W diffusion along the Σ7 (0001) twist grain boundary in hcp Ru was studied in DFT-r2SCAN (remark: this method missed its lab check), where its E_segr vs the solute in its ground-state site in bulk Ru (<0 = bound) equals -0.13 eV.